Simulation summary

Task: estimate the DD-RSH-CAM result for pyrochlore scandium pyrosilicate (No. 227) (biaxially strained by -2% in the (111) plane).
Answer: calculated band gap Eg 7.5 eV

Q: What does PBEsol give for WMoPt2 (No. 65)?
A: The bulk resistivity at room temperature is 23 μΩ-cm.

Q: What does LDA give for AgCuSb2 (No. 38)?
A: The calculated band gap Eg is 0.0 eV.

Task: estimate the PBEsol result for Fr2NaTlF6 (No. 225).
Answer: me* 0.60 m0

Q: What does MS2 give for ScHf4Ti (No. 38)?
A: The density of states N(E) averaged over approximately EF ± 0.2 eV is 0.691 states/eV per atom.

Q: What does SevenNet-0+D3(BJ) (machine-learned potential) give for NaNbSe3 (No. 148) (remark: without LO-TO splitting)?
A: The highest optical phonon frequency at Γ is 248 cm-1.

Task: estimate the r2SCAN result for BaTiV2O8 (P-3m1) (remark: doubtful).
Answer: harmonic average of the effective mass of holes over crystal directions 2.160 m0

Task: estimate the r2SCAN+SOC result for NbWAl (Fmm2).
Answer: density of states N(E) averaged over approximately EF ± 0.2 eV 0.407 states/eV per atom